r²SCAN+rVV10 gives tetrakis(dimethylamido)hafnium adsorbed on a full inhibitor layer of benzotriazole (bound by benzotriazole + NH2* → C6H4N3* + NH3; 3.4 per nm²), less one molecule per cell, on a-Si3N4 with 4.3 NH2/nm² and 4.3 NH/nm² (cell footprint 1.16 nm²) (remark: one patch of a glass that a learned potential made; the slab has a lower form) a smallest separation between an H atom of the molecule and an N atom of an inhibitor of 2.50 Å, a z(Hf, precursor) − z(top heavy atom, undisturbed layer) of -0.2 Å and a Bader charge of the adsorbate of 0.00 e. RPBE//rev-vdW-DF2 predicts that H2* + Br* → HBr* + H* on Al3Sc (111), mixed Al–Sc terminated surface (remark: not checked against measurements) has a reaction energy for separately adsorbed reactants and products of 1.19 eV. r²SCAN+rVV10 predicts that w-Al0.75Sc0.25N with 6.25% Si and 2.08% compensating vacancies on the cation sublattice ((0001) film, -2% biaxial strain, one Al32Sc12Si3N48 SQS) (remark: not checked against measurements) has a longitudinal acoustic velocity along c (open circuit) of 9.63 km/s. scalar-relativistic LDA predicts that the carbon–silver neutral-atom pair in isolation (lowest-lying state found, central collision (b = 0), energy in the centre-of-mass frame) (remark: not checked against measurements) has an apsis of the collision at 1 eV of 1.440 Å, an apsis of the collision at 3 eV of 1.368 Å, an apsis of the collision at 10 eV of 1.220 Å, an apsis of the collision at 30 eV of 1.031 Å, an apsis of the collision at 100 eV of 0.808 Å and an apsis of the collision at 300 eV of 0.618 Å. harmonic transition-state theory on RPBE//rev-vdW-DF2 gives the bond-breaking step that turns adsorbed CH2CCH into adsorbed CHCCH plus hydrogen adatom on Ni/Si-terminated NiSi(111) a log10 of the forward rate constant in s⁻¹ at 200 °C of -0.1, a log10 of the forward rate constant in s⁻¹ at 300 °C of 2.2, a log10 of the forward rate constant in s⁻¹ at 400 °C of 3.8 and a log10 of the reverse rate constant in s⁻¹ at 300 °C, per site at unit coverages of 1.9. r²SCAN+rVV10 with HSE06 band edges predicts that Cr on W's site in 2H-WSe2 in P63/mmc (in the growth that favours it most, with chemical potentials relative to the elements of -2.11 eV for Cr and -1.83 eV for W) (remark: a lower state may be missing; not checked against measurements) has an energy of formation for net charge 0 with the electron chemical potential at the VBM of 0.96 eV and a midgap formation energy of 0.96 eV. ωB97X-D3(BJ) gives the gas-phase reaction Ru(EtCp)2 + SiH(NH2)3 → RuH(EtCp) + Si(NH2)3(cyclo[C(CH2CH3)CHCHCHCH]) (second reactant: a molecular model of a hydride on nitride; surface modeled: silicon nitride) (remark: another of the model's groups binds in the highest saddle, which may lie too low) an entropy change from separated reactants to the transition state on the singlet potential energy surface at 298 K and 1 bar of -209.8 J/(mol K) and a ΔZPVE from the separated reactants to the singlet TS of 6.9 kJ/mol. transition-state theory on PBEsol with r²SCAN+rVV10's prefactor gives an isolated Ag adatom on Ru(0001) (remark: the same calculation in r2SCAN+rVV10 missed its lab check on barriers; only a scale, as the barrier is under 3 kT) a Γ_hop per path in the easiest direction at 25 °C of 6.1e+10 s⁻¹, a Γ_hop per path in the easiest direction at 100 °C of 1.1e+11 s⁻¹, a Γ_hop per path in the easiest direction at 250 °C of 2.2e+11 s⁻¹ and a Γ_hop per path in the easiest direction at 400 °C of 3.1e+11 s⁻¹. r²SCAN+rVV10 gives Hf0.5Zr0.5O2 (polar orthorhombic, No. 29) doped with Al on 3.12% of cation sites and F on 1.56% of anion sites (fully relaxed Zr16Hf15AlO63F supercell, one special quasi-random structure) an effective coordination number of Al of 6.0, a mean bond length at Al sites of 1.946 Å, an effective coordination number of Hf of 6.7, a mean bond length at Hf sites of 2.128 Å, an effective coordination number of Zr of 6.7 and a mean bond length at Zr sites of 2.142 Å. harmonic transition-state theory on rev-vdW-DF2 predicts that SiClF3* → SiF3* + Cl* on the Si-terminated tetragonal WSi2(112) surface (remark: this method missed its lab check on barriers) has a log10 of the forward rate constant in s⁻¹ at 200 °C of 6.8, a log10 of the forward rate constant in s⁻¹ at 300 °C of 7.7, a log10 of the forward rate constant in s⁻¹ at 400 °C of 8.3, a log10 of the reverse rate constant in s⁻¹ at 300 °C, per site at unit coverages of -3.3 and a log10 of the reaction probability per incident gas molecule at 300 °C of -5.9. LAK with a full core hole on r²SCAN geometries predicts that an O atom (neighbours Zn at 2.12 Å (which has 4 O), In at 2.13 Å (5 O), In at 2.16 Å (5 O), Zn at 2.17 Å (5 O); 2.27 Å from the defect) at an O vacancy (charge +2; the missing O was bonded to 1 In and 3 Zn; nearest metals Zn at 2.0 Å, In at 2.3 Å, Zn at 2.4 Å, Zn at 2.5 Å and In at 3.6 Å) in a-InGaZnO (In:Ga:Zn = 5:1:6) (1 eV smearing, energy calibration from the experimental ZnO peak position) (remark: not checked against measurements; a learned potential made the glass) has an O K-edge σ_abs at peak 1 of 6 of 0.85 Mb, an O K-edge absorption cross section at the 2nd of 6 peaks of 0.87 Mb, an O K-edge NEXAFS cross section at the 3rd of 6 maxima of 0.78 Mb, an O K-edge NEXAFS peak height (absolute cross section, 4th of 6 peaks) of 0.59 Mb, an O K-edge NEXAFS peak height (absolute cross section, 5th of 6 peaks) of 0.39 Mb and an O K-edge NEXAFS peak height (absolute cross section, 6th of 6 peaks) of 0.38 Mb. r²SCAN with semicore states gives an In atom (bonded to 5 O at 2.03 to 2.40 Å) in In-Zn-O in the amorphous phase (In:Zn at. ratio 1:1) (quenched structure 2, no defects) (remark: such values missed their lab check, which had only other elements; a learned potential made the glass) a ¹¹⁵In C_Q of 233 MHz.